Calculated properties

Li5VO(PO4)2 (Ibam) by r2SCAN+U → average net Bader charge per Li atom 0.90 e, average net Bader charge per V atom 1.96 e, average net Bader charge per P atom 3.88 e, average net Bader charge per O atom -1.58 e
rutile-type zirconium(IV) oxide by r2SCAN meta-GGA → average net Bader charge per Zr atom 2.71 e, average net Bader charge per O atom -1.36 e
spinel Y2MgS4 by r2SCAN meta-GGA → average net Bader charge per Y atom 2.05 e, average net Bader charge per Mg atom 1.69 e, average net Bader charge per S atom -1.45 e
Sr2NiAuIn4 (Amm2) by r2SCAN meta-GGA → average net Bader charge per Sr atom 1.36 e, average net Bader charge per Ni atom -0.72 e, average net Bader charge per Au atom -1.30 e, average net Bader charge per In atom -0.17 e
HfNiIrGa (F-43m) by r2SCAN meta-GGA → average net Bader charge per Hf atom 1.70 e, average net Bader charge per Ni atom -0.32 e, average net Bader charge per Ir atom -1.74 e, average net Bader charge per Ga atom 0.35 e
PdSe6Br2 (P-1) by r2SCAN+rVV10 → average net Bader charge per Pd atom 0.36 e, average net Bader charge per Se atom 0.08 e, average net Bader charge per Br atom -0.41 e
Ru2SnGe (P4/mmm) by r2SCAN meta-GGA → average net Bader charge per Ru atom -0.49 e, average net Bader charge per Sn atom 0.64 e, average net Bader charge per Ge atom 0.34 e
Y3GeN2 (P6_3/mmc) by r2SCAN meta-GGA → average net Bader charge per Y atom 1.79 e, average net Bader charge per Ge atom -1.36 e, average net Bader charge per N atom -2.01 e
Y2RhGeSi (C2/m) by r2SCAN meta-GGA → average net Bader charge per Y atom 1.60 e, average net Bader charge per Rh atom -1.26 e, average net Bader charge per Ge atom -1.60 e, average net Bader charge per Si atom -0.34 e
ZrAg4 (Pnma) by r2SCAN meta-GGA → average net Bader charge per Zr atom 1.61 e, average net Bader charge per Ag atom -0.40 e
Zr6IrSe2 (P-62m) by r2SCAN meta-GGA → average net Bader charge per Zr atom 0.99 e, average net Bader charge per Ir atom -2.65 e, average net Bader charge per Se atom -1.65 e
V4C3 (Cmmm) by r2SCAN meta-GGA → average net Bader charge per V atom 1.30 e, average net Bader charge per C atom -1.73 e
Ca2AlMoO5 (Cc) by r2SCAN+U → average net Bader charge per Ca atom 1.58 e, average net Bader charge per Al atom 2.55 e, average net Bader charge per Mo atom 1.92 e, average net Bader charge per O atom -1.52 e
Ca13Al14 (C2/m) by r2SCAN meta-GGA → average net Bader charge per Ca atom 1.28 e, average net Bader charge per Al atom -1.19 e
C5H5N5O (guanine) (P2_1/c) by r2SCAN+rVV10 → average net Bader charge per C atom 1.02 e, average net Bader charge per H atom 0.37 e, average net Bader charge per O atom -1.26 e, average net Bader charge per N atom -1.14 e
SrNpBr6 (R-3) by r2SCAN+U → average net Bader charge per Sr atom 1.62 e, average net Bader charge per Np atom 2.20 e, average net Bader charge per Br atom -0.64 e